## LaGa2Al3 in C2/m
DFT (r2SCAN) results
shear modulus: 25.3 GPa
elastic modulus: 68.2 GPa
Poisson's ratio: 0.35
theoretical density: 4.96 g/cm³
hydrostatic bulk modulus: 72.8 GPa
elastic anisotropy index Aᵁ: 4.0

## Mg2ScCr3S8 (magnesium scandium chromium sulfide) in R-3m
DFT (r2SCAN) results
shear modulus: 32.6 GPa
elastic modulus: 86.5 GPa
Poisson's ratio: 0.33
theoretical density: 3.07 g/cm³
hydrostatic bulk modulus: 83.3 GPa
elastic anisotropy index Aᵁ: 0.76